First-principles data

r²SCAN on r²SCAN+rVV10 geometries predicts that a surface Mo atom (bonded to H and 10 Mo, and to 2 C of the adsorbate; 0.1 Å above the adsorbate-free surface's top heavy atom) beside intact adsorbed acetylacetone (enol) on bare Mo(110) surface (surface concentration Γ = 0.89 nm⁻²) has a ground-state Bader charge of Mo of 0.17 e and a final-state Bader charge of Mo, including the core-hole charge of -0.27 e.